[LAK ΔSCF on r2SCAN geometries] amorphous multicomponent oxide with In, Ga and Zn cations in a mole ratio of 3:1:2, metal atom (of those within 4 Å) whose 1s level changes most at interstitial H (charge +1) (remark: not checked against measurements; a learned potential made the glass; without the cell's charged background, about 0.2 eV higher per unit of positive charge; some sites include a lasting rearrangement of the glass): Zn 2p XPS binding-energy shift from the element's average in the defect-free film (mean over 6 Zn-occupied sites) = 0.18 eV, ΔEB(Zn 2p) relative to the Zn average in the defect-free film (minimum of 6 Zn sites) = -0.53 eV, Zn 2p chemical shift with respect to the average Zn 2p binding energy in the defect-free film, highest of 6 sites where that atom is zinc = 0.53 eV
[r2SCAN ΔSCF] amorphous InGaZnO4 of low density (5.53 g/cm³), Zn atom (neighbours O at 1.91, 2.02, 2.06, 2.19 and 2.41 Å; nearest metal Ga at 2.79 Å), defect-free, quenched sample 1 (remark: not checked against measurements; a learned potential made the glass): Zn 2p XPS binding energy shift vs. the mean over Zn atoms in the defect-free film = 0.18 eV
[HSE06 ΔSCF on r2SCAN geometries] a-GaZnO (Ga:Zn = 1:1), random atom, free of defects (remark: not checked against measurements; a learned potential made the glass): Zn 2p binding energy minus its mean over Zn atoms in the defect-free film, lowest of 4 sites = -0.53 eV, Zn 2p core-level binding energy shift relative to the Zn average in the defect-free film (maximum over 4 sites) = 0.33 eV, 1σ width of the Zn 2p core-level shift (CLS) distribution for 4 sites = 0.38 eV
[LAK ΔSCF on r2SCAN geometries] amorphous multicomponent oxide with In, Ga and Zn cations in a mole ratio of 1:1:2, Zn atom (neighbours O at 1.97, 1.98 and 2.17 Å; H at 1.53 Å; nearest metal Zn at 2.83 Å; 1.53 Å from the defect) at interstitial H (charge -1; as H on metal; nearest metals Zn at 1.5 Å, In at 2.0 Å, In at 3.3 Å, Zn at 3.6 Å and In at 3.7 Å) (remark: not checked against measurements; a learned potential made the glass; usually not the lowest form at this charge; includes a lasting rearrangement of the glass; without the cell's charged background, about 0.2 eV higher per unit of positive charge): Zn 2p XPS binding energy shift vs. the mean over Zn atoms in the defect-free film = 0.37 eV
[r2SCAN ΔSCF] a-InZnO (In:Zn = 1:5), Zn atom (neighbours O at 1.93, 1.94, 2.00 and 2.05 Å; nearest metal Zn at 2.85 Å; 2.49 Å from the defect) at interstitial H (charge +1; as a hydroxyl; nearest metals Zn at 2.5 Å, Zn at 2.5 Å, Zn at 2.6 Å, Zn at 2.7 Å and Zn at 2.8 Å) (remark: not checked against measurements; a learned potential made the glass; includes a lasting rearrangement of the glass; without the cell's charged background, about 0.2 eV higher per unit of positive charge): Zn 2p XPS binding energy shift vs. the mean over Zn atoms in the defect-free film = 0.31 eV
[r2SCAN ΔSCF on HSE06 geometries] SiO2 on InGaZnO4 (both amorphous), Zn atom (bonded to 4 O at 1.96 to 2.08 Å; 4.4 Å from the defect's centre; 4.1 Å into the amorphous InGaZnO4 from the interface) at a Ga vacancy with added H (charge +1; spin moment 1 μB; 2.8 Å into the amorphous InGaZnO4 from the interface) in a stack (remark: atoms' shifts narrowly missed their lab check; one small model of the interface; the mean of any spin-split line; includes a wider rearrangement of the stack): Zn 2p core-level shift (CLS) referenced to the same atom in the defect-free cell = 0.21 eV
[r2SCAN ΔSCF] amorphous multicomponent oxide with In, Ga and Zn cations in a mole ratio of 2:1:1, Zn atom (neighbours O at 1.88, 1.95, 1.97 and 2.00 Å; nearest metal In at 3.03 Å), undefected host, quenched structure no. 4 (remark: not checked against measurements; a learned potential made the glass): Zn 2p XPS binding energy shift vs. the mean over Zn atoms in the defect-free film = -0.47 eV
[HSE06 ΔSCF on r2SCAN geometries] amorphous multicomponent oxide with In, Ga and Zn cations in a mole ratio of 1:1:4, Zn atom (neighbours O at 1.91, 2.05, 2.05 and 2.07 Å; nearest metal Ga at 2.68 Å; 2.16 Å from the defect) at an O vacancy (charge +2; the missing O was bonded to 4 Zn; nearest metals Zn at 2.0 Å, Zn at 2.1 Å, Zn at 2.2 Å, Zn at 2.8 Å and Zn at 3.3 Å) (remark: not checked against measurements; a learned potential made the glass; without the cell's charged background, about 0.2 eV higher per unit of positive charge): Zn 2p XPS binding energy shift vs. the mean over Zn atoms in the defect-free film = 0.47 eV